| Compound | Space group | System | Method | Result | experimental value |
|---|---|---|---|---|---|
| In2Al2AsSb3 | P-4m2 | - | HSE06 | calculated Eg^dir 0.970 eV; directional harmonic mean hole mass ⟨1/mh*⟩⁻¹ 0.142 m_e; isotropic shear modulus μ (Hill approximation) 29.51 GPa; Hill Young's modulus EH 74.72 GPa; second-order elastic constant C11 98.12 GPa; second-order elastic constant C12 22.01 GPa | - |
| WS2 | P63/mmc | on the lattice of WSe2 | evGW@r²SCAN | calculated Eg^dir 2.010 eV | unstrained WS2 (P63/mmc): smallest direct gap = 2.0 eV (300 K, A exciton transition energy, exciton binding not added) |
| GaAlB₂N₄ | No. 6 | +3% (010) biaxial strain, out-of-plane dimension fixed | DSH | calculated Eg^dir 5.316 eV | - |
| Cs2KRbPt2C4 | Cm | -3% biaxial strain in the (010) plane, other dimensions held | HSE06 | calculated Eg^dir 1.681 eV; E_strain 29.09 meV per atom; ⟨σ∥⟩ (tension positive) -6.040 GPa | - |
| Bi4Sb2Se3 | P-3m1 | on the lattice of Bi4As2Se3 | TASK | calculated Eg^dir 0.962 eV | - |
| kesterite Ag₂ZnSnS₄ | - | at 8 gigapascals | HSE06 | calculated Eg^dir 1.815 eV | - |
| La₂Zn₂AsSbO₂ | No. 99 | - | HSE06 | calculated Eg^dir 0.899 eV | - |
| orthorhombic SrH₂ | - | - | TASK | calculated Eg^dir 5.598 eV | - |
| HfPt₂Se₅Te | No. 156 | - | HSE06+D3(BJ) | calculated Eg^dir 1.191 eV | - |
| CdHg₂Zn₃Se₆ | No. 25 | - | TASK | calculated Eg^dir 1.368 eV | - |
| Zn₂Si₂PAs₃ | No. 5 | biaxially strained by +2% in the (001) plane | GW (G0W0 from r²SCAN) | calculated Eg^dir 1.748 eV | - |
| α-PbO2-type GeO2 | Pbcn | - | TPSSh | calculated Eg^dir 3.318 eV | GeO2 (rutile, P42/mnm): band gap = 4.68 eV |